crystal & space group & system & method & remark & isotropic hyperfine coupling constant of ⁵⁹Co [MHz] & anisotropic ⁵⁹Co hyperfine parameter b (A∥ = a + 2b) [MHz] \\
\hline
anatase titanium(IV) oxide & I4$_1$/amd, tetragonal & Co$_{Ti}$, charge -1, spin 2, about Cs symmetry, nucleus: Co with 6 O at 1.88 to 2.09 Å, part of the defect and with the most spin & DD-PBE0 on HSE06 geometries & transition-metal guests' couplings missed their lab check; the orbital term is left out, and may be large & -153 & 45.9 \\